First-principles data

Ni₂AuAg₃Pd₆In₃ (Cm, no. 8) was studied in r2SCAN (remark: doubtful), where its density of states within about 0.4 eV of the Fermi level equals 0.528 states/eV per atom, its spin polarisation near the Fermi level equals -33.42 %, its largest spin moment on one atom equals 1.126 μB and its energy of mixing from AuAgPd2In and NiAgPd2In in the R3m structure equals 7.862 meV/atom.